When substitutional oxygen (O(C)) in diamond (carbon) (net spin 1 μB at charge +1 and 0 μB at charge 0) is calculated with DD-r2SCAN (remark: the spin is unsure; may be a broken-symmetry spin state), the offset ΔQ of the potential energy curve minima for charge states +1 and 0 is 1.58 amu^½ Å and the maximum atomic displacement between charge states +1 and 0 is 0.29 Å.
We ran HSE on Ga_As near the Al2O3/cation-terminated In0.5Ga0.5As(001) interface (0.7 Å into the In0.5Ga0.5As from interface 2, the lower cation-terminated (001) face of In0.5Ga0.5As against Al2O3, at a site bonded to 2 Ga + 2 In) (remark: one site in one model; includes a wider rearrangement of the stack; the defect moves or rebonds away from this site; not converged with the cell's size; this method missed its lab check; includes rebonding) and found that its total mass-weighted displacement, +2/0 is 10.2 amu^½ Å.
We ran HISS on the vacancy-boron pair (V(N)–B(Si)) in β-silicon nitride [P6_3/m, #176] (on the N site with 3 Si neighbours at a mean 1.73 Å, net spin 1 μB at charge +1 and 0 μB at charge 0) (remark: one charge is never the lowest (negative U)) and found that its offset ΔQ of the potential energy curve minima for charge states +1 and 0 is 2.88 amu^½ Å and its maximum atomic displacement between charge states +1 and 0 is 0.36 Å.
When boron-site beryllium (Be(B)) in h-boron nitride (net spin 1 μB at charge 0 and 0 μB at charge -1) is calculated with r²SCAN, the offset ΔQ of the potential energy curve minima for charge states 0 and -1 is 0.81 amu^½ Å and the maximum atomic displacement between charge states 0 and -1 is 0.03 Å.
When an O vacancy near the interface of the (001) face of monoclinic ZrO2 on amorphous SiO2 (0.6 Å into the amorphous SiO2 from interface 2, at a site bonded to 1 Si + 1 Zr) is calculated with HSE (remark: one site in one model; not converged with the cell's size; this method missed its lab check; includes rebonding), the total mass-weighted displacement, +2/0 is 13.9 amu^½ Å.
We ran DD-r2SCAN on gallium-site calcium (Ca(Ga)) in monoclinic gallium oxide (on the Ga site with 6 O neighbours at a mean 2.00 Å, net spin 1 μB at charge 0 and 0 μB at charge -1) and found that its offset ΔQ of the potential energy curve minima for charge states 0 and -1 is 2.93 amu^½ Å and its maximum atomic displacement between charge states 0 and -1 is 0.24 Å.
When the hydrogen-vacancy pair (H(i)–V(O)) in monoclinic hafnium oxide [P2_1/c, #14] (on the O site with 3 Hf neighbours at a mean 2.08 Å, net spin 0 μB at charge +3 and 1 μB at charge +2) is calculated with HISS (remark: one charge is never the lowest (negative U); the pair isn't bound at some charges), the offset ΔQ of the potential energy curve minima for charge states +3 and +2 is 3.70 amu^½ Å and the maximum atomic displacement between charge states +3 and +2 is 0.23 Å.
When lanthanum-site copper (Cu(La)) in hexagonal lanthanum oxide (net spin 1 μB at charge -1 and 0 μB at charge -2) is calculated with HISS (remark: it has rearranged away from the named sites), the offset ΔQ of the potential energy curve minima for charge states -1 and -2 is 7.52 amu^½ Å and the maximum atomic displacement between charge states -1 and -2 is 1.12 Å.
We ran r²SCAN on the hydrogen-phosphorus pair (H(i)–P(Si)) in α-quartz silica [P3_221, #154] (net spin 1 μB at charge -1 and 0 μB at charge -2, in a metastable form at charge -1) (remark: one charge is never the lowest (negative U); the pair isn't bound at some charges) and found that its offset ΔQ of the potential energy curve minima for charge states -1 and -2 is 4.22 amu^½ Å and its maximum atomic displacement between charge states -1 and -2 is 0.41 Å.
We ran r²SCAN on Au on Zr's site in monoclinic ZrO2 [P21/c] (net spin 0 μB at charge -1 and 1 μB at charge -2) and found that its offset ΔQ of the potential energy curve minima for charge states -1 and -2 is 2.07 amu^½ Å and its maximum atomic displacement between charge states -1 and -2 is 0.16 Å.
When rhodium in an interstitial position (Rh(i)) in GaAs (gallium arsenide) (net spin 2 μB at charge +1 and 1 μB at charge 0) is calculated with r²SCAN, the offset ΔQ of the potential energy curve minima for charge states +1 and 0 is 4.15 amu^½ Å and the maximum atomic displacement between charge states +1 and 0 is 0.23 Å.
We ran HISS on the nitrogen-arsenic pair (N(i)–As(N)) in GaN (gallium nitride) (net spin 0 μB at charge +3 and 1 μB at charge +2) (remark: it has rearranged away from the named sites; one charge is never the lowest (negative U)) and found that its offset ΔQ of the potential energy curve minima for charge states +3 and +2 is 14.23 amu^½ Å and its maximum atomic displacement between charge states +3 and +2 is 1.13 Å.
When Ge on Si's site near the interface of HfO2/SiO2 on Si(001) (1.2 Å into the amorphous SiO2 from interface 2, the first interface of SiO2 with HfO2, at a site bonded to 4 O) is calculated with HSE (remark: one site in one model; one charge is only metastable; includes a wider rearrangement of the stack; this method missed its lab check; includes rebonding), the total mass-weighted displacement, -1/-2 is 7.9 amu^½ Å.
When Ru on Ti's site in tetragonal SrTiO3 [I4/mcm] (net spin 2 μB at charge +2 and 3 μB at charge +1) is calculated with DD-r2SCAN (remark: depends on the cell's size; may include a distortion of the host itself), the offset ΔQ of the potential energy curve minima for charge states +2 and +1 is 1.53 amu^½ Å and the maximum atomic displacement between charge states +2 and +1 is 0.07 Å.
When Pt on Si's site next to interstitial F in diamond cubic Si [Fd-3m] (net spin 0 μB at charge +1 and 1 μB at charge 0, in a metastable form at charge 0) is calculated with HISS (remark: it has rearranged away from the named sites), the offset ΔQ of the potential energy curve minima for charge states +1 and 0 is 1.86 amu^½ Å and the maximum atomic displacement between charge states +1 and 0 is 0.10 Å.
When the vacancy-hafnium pair (V(N)–Hf(Al)) in AlN (aluminum nitride) (net spin 1 μB at charge +3 and 0 μB at charge +2) is calculated with DD-r2SCAN (remark: the pair isn't bound at some charges), the offset ΔQ of the potential energy curve minima for charge states +3 and +2 is 3.07 amu^½ Å and the maximum atomic displacement between charge states +3 and +2 is 0.48 Å.